First-principles data

At the r²SCAN+rVV10 level, Bi3TeSe3 in P21/m shows a V/N of 32.3 Å3/atom.
At the r²SCAN+rVV10 level, monoclinic InSb3Se6 in P21/m shows a minimum anti-site pair energy of 0.68 eV.